Task: estimate the r²SCAN ΔSCF result for an O atom (neighbours Ga at 1.82 Å (which has 4 O), In at 2.02 Å (4 O), Zn at 2.02 Å (5 O); 2.89 Å from the defect) at interstitial H (charge -1; as H on metal; nearest metals Zn at 1.6 Å, In at 1.8 Å, In at 3.4 Å, In at 3.4 Å and Zn at 3.4 Å) in a-InGaZnO4 model prepared by cooling at 3 K/ps (remark: not checked against measurements; a learned potential made the glass; usually not the lowest form at this charge; includes a lasting rearrangement of the glass; without the cell's charged background, about 0.2 eV higher per unit of positive charge).
Answer: core-level O 1s binding-energy shift (relative to its element's mean in the defect-free film) -0.59 eV

Task: estimate the HSE06 ΔSCF on r²SCAN geometries result for an O atom (of a hydroxyl; neighbours Ga at 1.89 Å (which has 4 O), In at 2.28 Å (6 O); H at 0.971 Å; 0.97 Å from the defect) at an O vacancy holding two H (charge +2; as one H on metal and a hydroxyl; the missing O was bonded to 1 In and 2 Ga; nearest metals Ga at 1.8 Å, Ga at 1.9 Å, In at 2.4 Å, Ga at 3.4 Å and In at 3.8 Å) in amorphous In-Ga oxide (In:Ga = 1:1) (remark: a learned potential made the glass; without the cell's charged background, about 0.2 eV higher per unit of positive charge).
Answer: core-level O 1s binding-energy shift (relative to its element's mean in the defect-free film) 1.39 eV

Q: What does LAK ΔSCF on r²SCAN geometries give for an O atom (neighbours Ga at 1.80 Å (which has 4 O), In at 2.06 Å (4 O), Zn at 2.06 Å (5 O); 3.22 Å from the defect) at an O vacancy (charge 0; the missing O was bonded to 3 In and 1 Ga; nearest metals Ga at 1.6 Å, In at 1.8 Å, In at 2.4 Å, In at 2.7 Å and In at 3.4 Å) in amorphous 3:1:1 indium-gallium-zinc oxide (remark: not checked against measurements; a learned potential made the glass)?
A: The core-level O 1s binding-energy shift (relative to its element's mean in the defect-free film) is -0.08 eV.

Task: estimate the r²SCAN ΔSCF result for the O_i-P_Si complex in 4H-CSi (4H polytype, charge +1, on the Si site with 4 C at 1.88 to 1.89 Å and the C site with 4 Si at 1.88 to 1.90 Å, atom: O with 1 C at 1.40 Å and 2 Si at 1.61 to 2.01 Å, part of the defect) (remark: such values missed their lab check).
Answer: core-level O 1s binding-energy shift (relative to O on C's site at charge +2) -1.57 eV, initial-state part of the O 1s shift (relative to O on C's site at charge +2) -2.43 eV and final-state (screening) part of the O 1s shift (relative to O on C's site at charge +2) 0.86 eV

Task: estimate the RPBE ΔSCF on r²SCAN+rVV10 geometries result for an O atom (bonded to C, and to Al and Ru of the surface) of intact adsorbed EtCOOH on bare RuAl (110) substrate (coverage = 1.00/nm2) (remark: not checked against measurements).
Answer: core-level O 1s binding-energy shift (relative to O bonded to C in gaseous EtCOOH, after adding the adsorbate-free surface's work function) -2.00 eV

Q: What does r²SCAN ΔSCF on HSE06 geometries give for an O atom (bonded to 1 H at 0.97 Å and 2 Hf at 2.23 to 2.25 Å; bonded to the added H; at the interface) at interstitial H (charge +1; 0.4 Å into the amorphous HfO2 from the interface) in a stack of a-HfO2/a-InGaZnO4 stack (remark: atoms' shifts narrowly missed their lab check; one small model of the interface; includes a wider rearrangement of the stack)?
A: The core-level O 1s binding-energy shift (relative to the mean line inside the amorphous InGaZnO4 without the defect) is 0.94 eV.

Q: What does r²SCAN ΔSCF on r²SCAN+rVV10 geometries give for an O atom (bonded to O, and to Ru of the surface; one of 2 alike) of intact adsorbed O3 on Ru(0001), with a full layer of H in fcc hollows (coverage 0.99 per nm²) (remark: not checked against measurements; at best metastable, as a reacted form is lower; a bond of the surface opens)?
A: The core-level O 1s binding-energy shift (relative to O bonded to O in gaseous O3, after adding the adsorbate-free surface's work function) is -6.37 eV, the initial-state part of the O 1s shift (relative to O bonded to O in gaseous O3, after adding the adsorbate-free surface's work function) is -1.74 eV and the final-state (screening) part of the O 1s shift (relative to O bonded to O in gaseous O3, after adding the adsorbate-free surface's work function) is -4.63 eV.

Task: estimate the PBEsol ΔSCF on r²SCAN geometries result for interstitial O next to interstitial O in cubic Y2O3 in Ia-3 (charge -2, atom: O with 4 Y at 2.16 to 2.23 Å and 6 O at 2.61 to 2.70 Å, part of the defect) (remark: such values missed their lab check).
Answer: core-level O 1s binding-energy shift (relative to the perfect crystal) -1.20 eV

Q: What does PBEsol ΔSCF on r²SCAN+rVV10 geometries give for an O atom (in CHO2; bonded to H and C) of reacted HCOOH (split into CHO2 (on Rh) and H (on Rh)) on adsorbate-free Rh (111) facet (coverage = 1.01/nm2) (remark: not checked against measurements; other products may be lower)?
A: The core-level O 1s binding-energy shift (relative to O bonded to H and C in gaseous HCOOH, after adding the adsorbate-free surface's work function) is -2.68 eV.

Task: estimate the LAK ΔSCF on r²SCAN geometries result for an O atom (of a hydroxyl; neighbours Ga at 1.90 Å (which has 4 O), Zn at 2.04 Å (4 O); H at 0.981 Å; 0.98 Å from the defect) at interstitial H (charge +1; as a hydroxyl; nearest metals Ga at 2.4 Å, Zn at 2.6 Å, In at 2.6 Å, Ga at 3.1 Å and Ga at 3.5 Å) in amorphous 1:1:4 indium-gallium-zinc oxide (remark: a learned potential made the glass; without the cell's charged background, about 0.2 eV higher per unit of positive charge).
Answer: core-level O 1s binding-energy shift (relative to its element's mean in the defect-free film) 2.08 eV

Q: What does r²SCAN ΔSCF on r²SCAN+rVV10 geometries give for an O atom (bonded to C; O-C 1.14 Å) of intact adsorbed CoCp(CO)2 on bare CoSi2(111) slab whose topmost trilayer is Si–Co–Si (coverage = 0.91/nm2) (remark: not checked against measurements; partly dissociated, with a bond stretched by over 18%)?
A: The core-level O 1s binding-energy shift (relative to O bonded to C in gaseous CoCp(CO)2, after adding the adsorbate-free surface's work function) is -0.73 eV, the initial-state part of the O 1s shift (relative to O bonded to C in gaseous CoCp(CO)2, after adding the adsorbate-free surface's work function) is 1.53 eV and the final-state (screening) part of the O 1s shift (relative to O bonded to C in gaseous CoCp(CO)2, after adding the adsorbate-free surface's work function) is -2.26 eV.

Task: estimate the LAK ΔSCF on r²SCAN geometries result for an O atom (of a hydroxyl; neighbours In at 2.09 Å (which has 5 O), In at 2.15 Å (6 O); H at 0.977 Å; 0.98 Å from the defect) at an O vacancy holding two H (charge +2; as one H on metal and a hydroxyl; the missing O was bonded to 1 In and 2 Ga; nearest metals Ga at 1.8 Å, In at 2.1 Å, Ga at 2.2 Å, In at 3.3 Å and Ga at 3.6 Å) in amorphous In-Ga oxide (In:Ga = 1:2) (remark: a learned potential made the glass; the structure isn't a minimum in HSE06; without the cell's charged background, about 0.2 eV higher per unit of positive charge).
Answer: core-level O 1s binding-energy shift (relative to its element's mean in the defect-free film) 0.82 eV